DFT results

reaction CH2C* → CH2* + C* on Si-terminated HfSi(210) (axes b < c < a)
functional: harmonic transition-state theory on optB88-vdW//rev-vdW-DF2
remark: the same calculation in rev-vdW-DF2 missed its lab check on barriers; the surface itself rearranges
log10 of the reverse reaction rate per site in s⁻¹ at unit coverages and 300 °C: 1.5

splitting of SiH(CH₃)₃* into co-products SiH(CH₃)₂* and CH₃* on the (0001) face of ruthenium
functional: harmonic transition-state theory on RPBE//rev-vdW-DF2
remark: it probably has a faster way to split
log10 of the reverse reaction rate per site in s⁻¹ at unit coverages and 300 °C: -11.8
log10 of the reactive uptake coefficient per gas-surface collision at T = 300 °C: -21.2

the reaction SiHF3* → SiF3* + H* on Si-terminated C54-TiSi2(111)
functional: harmonic transition-state theory on r2SCAN+rVV10//rev-vdW-DF2
remark: the same calculation in rev-vdW-DF2 missed its lab check on barriers; DFT didn't follow the whole path
log10 of the reverse reaction rate per site in s⁻¹ at unit coverages and 300 °C: 5.2
log10 of the reactive uptake coefficient per gas-surface collision at T = 300 °C: -4.1

the reaction AlHCl* → AlCl* + H* on Al/Ir-terminated IrAl(110)
functional: harmonic transition-state theory on optB88-vdW//rev-vdW-DF2
remark: the same calculation in rev-vdW-DF2 missed its lab check on barriers
log10 of the reverse reaction rate per site in s⁻¹ at unit coverages and 300 °C: 10.7

I loss from SiI₄* to form SiI₃* and I* on the Si-terminated (112) facet of tetragonal-phase MoSi₂ already carrying 7.3 Si adatoms per nm², cell cross-section 1.24 nm^2
functional: harmonic transition-state theory on r2SCAN+rVV10//rev-vdW-DF2
remark: the same calculation in rev-vdW-DF2 missed its lab check on clean surfaces' barriers; the surface itself rearranges; the layer rearranges into a lower form than its reference; the search may have missed a lower arrangement of the layer
log10 of the reverse reaction rate per site in s⁻¹ at unit coverages and 300 °C: -5.8

the reaction CH3CCH2* → CH2CCH2* + H* on Co(0001)
functional: harmonic transition-state theory on RPBE//rev-vdW-DF2
remark: the program warned about an electronic state
log10 of the reverse reaction rate per site in s⁻¹ at unit coverages and 300 °C: 8.7

the reaction Al(CH3)Br* → AlBr* + CH3* on W(110)
functional: harmonic transition-state theory on RPBE//rev-vdW-DF2
remark: the barrier may be far too high, as the path may not begin at the reactant's lowest pose; no saddle, as the path falls straight to the products
log10 of the reverse reaction rate per site in s⁻¹ at unit coverages and 300 °C: 8.3

Cu* + AlH(CH₃)₂Cl* → CuH* + Al(CH₃)₂Cl* on Al-terminated θ-CuAl₂(001)
functional: harmonic transition-state theory on RPBE//rev-vdW-DF2
log10 of the reverse reaction rate per site in s⁻¹ at unit coverages and 300 °C: 7.7

the reaction ZnCl2* → ZnCl* + Cl* on Rh(111) precovered with 11.9 Zn per nm², 1.01 nm² cell
functional: harmonic transition-state theory on r2SCAN+rVV10//rev-vdW-DF2
remark: the same calculation in rev-vdW-DF2 missed its lab check on clean surfaces' barriers; the surface itself rearranges; the layer rearranges into a higher form than its reference, and a lower one may exist; the slab's lower magnetic state isn't used
log10 of the reverse reaction rate per site in s⁻¹ at unit coverages and 300 °C: 13.1

the reaction N2O* → NO* + N* on Mo(110)
functional: harmonic transition-state theory on rev-vdW-DF2
remark: this method missed its lab check on barriers; it probably has a faster way to split; only an estimate, as no saddle converged; a reactant or product has no intact minimum
log10 of the reverse reaction rate per site in s⁻¹ at unit coverages and 300 °C: -9.2

surface reaction CHOH(ads) → CH(ads) + OH(ads) on Mo/N-terminated β-Mo₂N(001)
functional: harmonic transition-state theory on RPBE//rev-vdW-DF2
remark: the saddle has no imaginary mode on a rigid slab
log10 of the reverse reaction rate per site in s⁻¹ at unit coverages and 300 °C: -3.7

the reaction AlH(CH3)2Br* + TiBr3* → Al(CH3)2Br* + TiHBr3* on Al-terminated γ-TiAl(110)
functional: harmonic transition-state theory on rev-vdW-DF2
remark: this method missed its lab check on barriers; close to its periodic image, so may depend on the cell's size; the barrier may be far too high, as the path may not begin at the reactant's lowest pose; only an estimate, as no saddle converged
log10 of the reverse reaction rate per site in s⁻¹ at unit coverages and 300 °C: 5.0

AlClI(a) → AlCl(a) + I(a) on CoAl(110)-Al/Co
functional: harmonic transition-state theory on r2SCAN+rVV10//rev-vdW-DF2
remark: the same calculation in rev-vdW-DF2 missed its lab check on barriers; the slab's lower magnetic state isn't used
log10 of the reverse reaction rate per site in s⁻¹ at unit coverages and 300 °C: 9.2

adsorbed Nb(CH₃)₂ + adsorbed H → adsorbed Nb(CH₃) + adsorbed CH₄ on Si-terminated NbSi₂(101̄2)
functional: harmonic transition-state theory on rev-vdW-DF2
remark: this method missed its lab check on barriers; the surface itself rearranges; the saddle is only one stage's, and another may be higher; the path may not begin at the reactant's pose; DFT didn't follow the whole path
log10 of the reverse reaction rate per site in s⁻¹ at unit coverages and 300 °C: 1.7

reaction Ni(CH2CHCH2)(Cp)* → Ni(cyclo[CCHCHCHCH])(CH2CHCH2)* + H* on Al/Ni-terminated NiAl(110) precovered with 3.2 I per nm², cell cross-section 0.94 nm^2
functional: harmonic transition-state theory on rev-vdW-DF2
remark: this method missed its lab check on clean surfaces' barriers; the layer rearranges into a higher form than its reference, and a lower one may exist
log10 of the reverse reaction rate per site in s⁻¹ at unit coverages and 300 °C: 1.7

formation of Al(N(CH₃)₂)3F* and RhF₅* from Al(N(CH₃)₂)3* and RhF₆* on the Al/Rh termination of RhAl(110)
functional: harmonic transition-state theory on optB88-vdW//rev-vdW-DF2
remark: the same calculation in rev-vdW-DF2 missed its lab check on barriers; the path may rise further; only an estimate, as no saddle converged; further bonds break past the saddle
log10 of the reverse reaction rate per site in s⁻¹ at unit coverages and 300 °C: -19.4